| crystal | space group | system | functional | remark | result | expt. |
|---|---|---|---|---|---|---|
| AlN | - | Ag replacing Al, charge +1, spin 3/2, about C3v symmetry, nucleus: N with 3 Al at 1.88 to 1.90 Å and 1 Ag at 2.12 Å, 2.12 Å from the atom with the most spin, mean of 3 alike | HSE06 | - | isotropic ¹⁴N hyperfine coupling a 5.74 MHz; axial ¹⁴N hyperfine coupling b (A∥ = a + 2b) 7.66 MHz; quadrupole coupling eQVzz/h of ¹⁴N 4.37 MHz; field-gradient asymmetry η 0.01; net spin on the atom (in its Voronoi cell) 0.523 electrons; net s spin on the atom (in its PAW sphere) 0.013 electrons | - |
| a Si vacancy near the interface of SiO2 on 4H-SiC(11-20) | - | 2.3 Å into the 4H-SiC from interface 1, at a site bonded to 4 C | HSE06 | one site in one model; this method missed its lab check | transition level above valence band of 4H-SiC (-2/-3) 3.10 eV; transition level below conduction band of 4H-SiC (-2/-3) 0.04 eV; transition level above valence band of amorphous SiO2 (-2/-3) 5.49 eV; transition level below conduction band of amorphous SiO2 (-2/-3) 1.98 eV | - |
| breaking of the Si-N bond of the SiN_x model cluster Si(OH)3-NHSi(NH2)3 by the HF/H3O⁺ pair in water | - | 3 additional explicit water molecules, 1 M preassociated etchant, associative pathway | ωB97M-V/SMD//B3LYP-D4 | this method missed its lab check | electronic energy of the product complex relative to the separated reactants -164.2 kJ/mol | - |
| bare Ge(100), with buckled dimers (p(2×2)) | - | C atom (bonded to O and 2 C, and to Ge of the surface) of intact adsorbed acetone, coverage 0.78 per nm² | HSE06 ΔSCF on r²SCAN+rVV10 geometries | - | core-level C 1s binding energy (from the vacuum level of the adsorbate-free surface, calibrated to one measured line) 289.92 eV | - |
| dissociation of adsorbed AlI3 into adsorbed AlI2 and I on PF3-precovered Al/Rh-terminated RhAl(110) (3.0 PF3/nm²) | - | slab cell with a surface area of 1.01 nm² | harmonic transition-state theory on optB88-vdW//rev-vdW-DF2 | the same calculation in rev-vdW-DF2 missed its lab check on clean surfaces' barriers; the layer rearranges into a higher form than its reference, and a lower one may exist; no saddle, as the path falls straight to the products; may be too fast, as any rise to the separated fragments isn't counted | log10 of the reaction probability per collision from the gas (300 °C, if the layer doesn't block it) 0.0 | - |
| the transition state of the gas-phase addition MoOCl4 + HCOOH → Mo(HCOO)(OH)Cl4 | - | singlet path | ωB97X-D3(BJ) | - | magnitude of the imaginary frequency 48 cm-1; total Hirshfeld charge on the first reactant's atoms -0.05 e | - |
| (111) face of bare platinum | - | ordered monolayer of the amine C6H7N (R-NH2 → RNH2*, R = phenyl) | r²SCAN+rVV10 on rev-vdW-DF2 geometries | not checked against measurements; a small difference, which magnifies errors; at one density or more, not every molecule is bonded to the surface | reaction energy per added molecule (on going from 3.75 to 4.28 per nm², negative if favourable) -1.0 eV; reaction energy per added molecule (on going from 4.28 to 5.00 per nm², negative if favourable) -0.3 eV | - |
| InAl3P4 | P-43m | Ti on In's site, an ordered alloy | DD-RSH-CAM | - | distance from the Ti atom to its nearest neighbour, P (charge +1) 2.38 Å; displacement of the Ti atom from the lattice site (charge +1) 0.02 Å; distance from the Ti atom to its nearest neighbour, P (charge -1) 2.50 Å; displacement of the Ti atom from the lattice site (charge -1) 0.00 Å | - |
| 4H-SiC | P63mc | O–C complex (O_{C}–C_{Si}), 4H polytype, charge +1, spin 1/2, on the hexagonal site of C and the quasi-cubic site of Si, about Cs symmetry, nucleus: C with 1 C at 1.56 Å and 3 Si at 1.91 to 1.95 Å, 1.56 Å from the atom with the most spin, mean of 3 alike | PBEsol on HSE06 geometries | - | isotropic ¹³C hyperfine coupling a -14.3 MHz; axial ¹³C hyperfine coupling b (A∥ = a + 2b) 2.55 MHz; net spin on the atom (in its Voronoi cell) 0.030 electrons | - |
| an O vacancy near the interface of HfO2 on Ga-terminated GaAs(001) | - | 3.5 Å into the amorphous HfO2 from interface 2, the lower cation-terminated (001) face of GaAs against HfO2, at a site bonded to 2 Hf | TASK | one site in one model; includes a wider rearrangement of the stack; the defect moves or rebonds away from this site; a lower structure may be missing; the same calculation in HSE06 missed its lab check | effective correlation energy U (charge +1) -0.55 eV | - |
| HfO2 | Pca21 | Ta–C complex (Ta_{Hf}–C_{O}), minimum-energy configuration at every charge state | HSE06 | not checked against measurements | lowest principal value of the elastic dipole (positive if it expands the crystal) (charge -1, Fermi level at the valence band top) 1.1 eV; middle principal value of the elastic dipole (positive if it expands the crystal) (charge -1, Fermi level at the valence band top) 4.8 eV; highest principal value of the elastic dipole (positive if it expands the crystal) (charge -1, Fermi level at the valence band top) 6.9 eV | - |
| HfSiO4 | I41/amd | B on Si's site next to La on Hf's site, in its lowest form at each charge | DD-r²SCAN | not checked against measurements | transition level above valence band (0/-1) 2.20 eV; pressure coefficient of the transition level's height above the valence band (0/-1) -7 meV/GPa; pressure coefficient of the transition level's depth below the conduction band (0/-1) 31 meV/GPa | - |
| diamond (C) | - | Na substitutional, charge -1, spin 1, about C2v symmetry, nucleus: C with 4 C at 1.47 to 1.55 Å, 1.47 Å from the atom with the most spin, mean of 6 alike | HSE06 | - | principal ¹³C hyperfine value (smallest in size) -11.1 MHz; principal ¹³C hyperfine value (middle in size) -12.0 MHz; principal ¹³C hyperfine value (largest in size) -13.3 MHz; core-polarization part of the isotropic ¹³C hyperfine coupling 1.25 MHz | - |
| glassy SnO2 | - | reaction Sn-O + H2O → Sn-OH + H-O of one molecule with one Sn-O bond, for cleavage of one 1.93 Å bond selected for a low transition-state energy, where the attacked Sn has 5 O neighbors and the departing O has 2 Sn neighbors, with an Sn–O–Sn angle of 128° | r²SCAN+rVV10 | barely checked against measurements; a learned potential made the glass; probably about 0.2 eV too low, to judge by coupled cluster on molecules; the search is unsure in glasses with a metal; next to no barrier is left with zero-point energy; the attacked bond doesn't fully break | activation barrier (from the molecule's lowest state beside the bond) 0.01 eV | - |
| a-InGaO (In:Ga = 1:1) | - | In atom (bonded to 5 O at 2.04 to 2.26 Å) (the lower in coupling of 2 such), quenched sample no. 6, free of defects | HSE06 on r²SCAN geometries | such values missed their lab check, which had only other elements; a learned potential made the glass | quadrupole coupling C_Q of ¹¹⁵In -197 MHz | - |
| the reaction CH3CH2I* → C2H5* + I* on Mo(110) precovered with 2.3 (Cp) per nm² | - | 1.75 nm² cell | rev-vdW-DF2 | this method missed its lab check on clean surfaces' barriers; the clean surface's cell may differ in width | energy of the transition state less that on the clean surface, both relative to the gas 0.11 eV | - |
| a-GaZnO (Ga:Zn = 1:5) | - | O atom (bonded to 4 Zn; 3.52 Å from the defect) at interstitial H (charge -1; as H on metal; nearest metals Zn at 1.6 Å, Zn at 1.8 Å, Zn at 3.0 Å, Zn at 3.0 Å and Zn at 3.2 Å) | r²SCAN | not checked against measurements; a learned potential made the glass; usually not the lowest form at this charge; without the cell's charged background, about 0.2 eV higher per unit of positive charge; with the core hole its sign may differ | initial-state O 1s binding-energy shift (relative to its element's mean in the defect-free film) -0.31 eV; initial-state O 1s binding-energy shift (relative to the same atom without the defect) -0.23 eV | - |
| amorphous InGaZnO4 | - | reaction Zn-O + CH3OH → Zn-OCH3 + H-O of one molecule with one Zn-O bond, at one 1.99 Å bond picked as typical, with the attacked Zn bonded to 5 O, and the leaving O to 3 Zn and 1 Ga at angles of 101°, 105° and 132° to the bond | transition-state theory on r²SCAN+rVV10 | not checked against measurements; a learned potential made the glass; other bonds change too; the search is unsure in glasses with a metal; a higher saddle may lie on the way; no tunnelling or back reaction | log10 of the rate constant in s⁻¹ (once the molecule is beside the bond, 400 °C) 10.5; log10 of the rate per bond in s⁻¹ (in equilibrium with the gas at 1 bar, 400 °C) -25.2; log10 of the rate constant in s⁻¹ (once the molecule is beside the bond, 900 °C) 11.6; log10 of the rate per bond in s⁻¹ (in equilibrium with the gas at 1 bar, 900 °C) -13.2 | - |
| TiAl3 | I4/mmm | Br interstitial defect, Br on the Al site with the host atom pushed off it, p(Br2) = 1 bar, assuming no compound formation | PBEsol on rescaled r²SCAN geometries | not checked against measurements | log10 of the solubility in Br atoms per host atom (100 °C) -61.9; log10 of the solubility in Br atoms per host atom (400 °C) -36.1; log10 of the solubility in Br atoms per host atom (800 °C) -24.1 | - |
| δ-Ni2Si(100) slab in which one Si atom 3.1 Å below the Ni-terminated surface is replaced by Rh | - | indexed with b < a < c | rev-vdW-DF2 | a whole plane shifted sideways, so it may depend on the slab's size | height of Rh above the clean surface's top atoms -2.91 Å; displacement of Rh from the lattice site 0.20 Å; distance from Rh to the nearest Ni 2.40 Å; distance from Rh to the nearest Si 2.42 Å; Bader charge of Rh -0.40 e; largest displacement of a host atom 0.74 Å | - |
| amorphous In-Ga-Zn oxide (In:Ga:Zn = 1:1:2) | - | O atom (bonded to 2 In and 1 Zn; 2.76 Å from the defect) at interstitial H (charge -1; as a hydroxyl; nearest metals Zn at 2.5 Å, Zn at 2.5 Å, Zn at 2.7 Å, Ga at 2.8 Å and In at 3.1 Å) | r²SCAN | such values missed their lab check; a learned potential made the glass; it may ionize in a larger cell; metals trap two of the electrons, and in HSE06 such forms are almost never as stable as charge +1; includes a lasting rearrangement of the glass | quadrupole coupling C_Q of ¹⁷O 4.08 MHz; field-gradient asymmetry η 0.24 | - |
| bare Cu(111) | - | C atom (bonded to H and 2 C; one of 5 alike) of intact adsorbed aniline, coverage 1.14 per nm² | r²SCAN ΔSCF on r²SCAN+rVV10 geometries | not checked against measurements | core-level C 1s binding-energy shift (relative to C bonded to H and 2 C in gaseous aniline, a mean over 5 such atoms, after adding the adsorbate-free surface's work function) -0.46 eV; initial-state part of the C 1s shift (relative to C bonded to H and 2 C in gaseous aniline, a mean over 5 such atoms, after adding the adsorbate-free surface's work function) 1.94 eV; final-state (screening) part of the C 1s shift (relative to C bonded to H and 2 C in gaseous aniline, a mean over 5 such atoms, after adding the adsorbate-free surface's work function) -2.40 eV | - |
| OH-terminated amorphous Ta2O5 (4.7 OH nm⁻²) | - | Cl atom (bonded to Ta of the surface) of reacted SiH2Cl2 (split into ClH2Si (on O) and Cl (on Ta)), surface concentration Γ = 0.79 nm⁻² | r²SCAN+rVV10 | one small patch, and a learned potential made the glass; the surface is metastable, as it has a lower form; other products may be lower | bond length Cl-Ta (to the surface) 2.42 Å; height above the adsorbate-free surface's top heavy atom 0.0 Å | - |
| polar orthorhombic (Pca21) HfO2 with La on 6.25% of the cation sites and Ta on 6.25% of the cation sites | - | (001) film at 0% biaxial strain, one quasi-random Hf28La2Ta2O64 cell, uniform polarization reversal through the tetragonal structure | r²SCAN | the same calculation in r2SCAN+rVV10 missed its lab check; the tetragonal structure is distorted; real films switch at far lower fields | intrinsic coercive field from the path's steepest slope (forward) 12.7 MV/cm; intrinsic coercive field from the path's steepest slope (backward) 14.6 MV/cm | - |
| OH-terminated amorphous Al2O3 (7.2 OH nm⁻²) | - | O atom (in a molecule with no bond to the surface; bonded to C; one of 3 alike) of intact adsorbed tricarbonyl(2,3-dimethylbutadiene)ruthenium, surface concentration Γ = 0.90 nm⁻² | r²SCAN ΔSCF on r²SCAN+rVV10 geometries | its lab check passed, but had no case like this; one small patch, and a learned potential made the glass; the surface is metastable, as it has a lower form | core-level O 1s binding energy (from the vacuum level of the adsorbate-free surface, calibrated to one measured line) 539.02 eV; core-level O 1s binding-energy shift (relative to the substrate's own line) 2.98 eV; initial-state part of the O 1s shift (relative to the substrate's own line) 3.08 eV; final-state (screening) part of the O 1s shift (relative to the substrate's own line) -0.10 eV | - |
| (1 3 2)-oriented Co surface | Fm-3m | unreconstructed (111) vicinal | r²SCAN+rVV10 on rescaled PBEsol geometries | not checked against measurements | surface energy 3.1 J/m2 | Co (Fm-3m): mean surface energy = 1.95 J/m² (solid-vapour, near melting point) |
| HfC | Fm-3m | B interstitial migration | RPBE on rescaled r²SCAN geometries | not checked against measurements | migration barrier for diffusion in three dimensions (without zero-point energy) 0.62 eV; migration barrier for diffusion in three dimensions (with zero-point energy from r2SCAN) 0.62 eV | - |
| (111) face of bare nickel | - | ordered monolayer of the sulfonic acid C12H26O3S (R-SO3H → RSO3* + ½ H2, R = dodecyl), grafting density 3.21 molecules/nm², 1 per simulation cell | r²SCAN+rVV10 on rev-vdW-DF2 geometries | not checked against measurements; uncertain by about 0.2 μB | change in the ferromagnetic slab's spin moment on coating 0.2 μB per molecule | - |
| a-InGaO (In:Ga = 1:2) | - | O atom (bonded to 1 In and 2 Ga; 3.84 Å from the defect) (the lower in shift of 2 such) at an O vacancy (charge +2; the missing O was bonded to 1 In and 2 Ga; nearest metals Ga at 2.0 Å, Ga at 2.1 Å, In at 2.2 Å, Ga at 3.3 Å and Ga at 3.5 Å) | r²SCAN | not checked against measurements; a learned potential made the glass; without the cell's charged background, about 0.2 eV higher per unit of positive charge; with the core hole its sign may differ | initial-state O 1s binding-energy shift (relative to its element's mean in the defect-free film) 0.24 eV; initial-state O 1s binding-energy shift (relative to the same atom without the defect) 0.17 eV | - |
| gas-phase abstraction Ir(MeCp)(chd) + F → Ir(cyclo[CH2CHCHCHCHCH])(MeCp) + HF | - | chd: 1,3-cyclohexadiene | ωB97M-V//ωB97X-D3(BJ) | this method missed its lab check on transition metals' reaction enthalpies | reaction enthalpy at 298 K -184.3 kJ/mol; Gibbs energy of reaction at 100 °C and 1 bar -193.6 kJ/mol; Gibbs energy of reaction at 200 °C and 1 bar -196.4 kJ/mol; Gibbs energy of reaction at 300 °C and 1 bar -199.4 kJ/mol; Gibbs energy of reaction at 400 °C and 1 bar -202.5 kJ/mol | - |
| glassy GeSe2 | - | one HCl molecule, diffusion bottleneck in a single cell, its center 2.49 Å from the closest atom of the guest-free glass, closest contact d(H–Se) = 2.13 Å | transition-state theory on r²SCAN+rVV10 | not checked against measurements; a learned potential made the glass; may hold only below about 10^4 Pa; one of the path's saddles is unconfirmed, so the barrier may be too low; uncertain by an order of magnitude or more; a real film may be far more permeable | log10 of the permeability in mol/(m s Pa) (that cell's, dilute gas, 25 °C) -24.6 | - |
| Cl loss from MoOCl4* to give MoOCl3* and Cl* on the Si-terminated (110) facet of Mo3Si already carrying 14.8 H adatoms per nm² | - | slab cell with a surface area of 1.35 nm² | harmonic transition-state theory on RPBE//rev-vdW-DF2 | the saddle has no imaginary mode on a rigid slab; the layer rearranges into a higher form than its reference, and a lower one may exist; any barrier to entering the layer is left out; may be too fast, as any rise to the separated fragments isn't counted | log10 of the reaction probability per collision from the gas (300 °C, if the layer doesn't block it) 0.0 | - |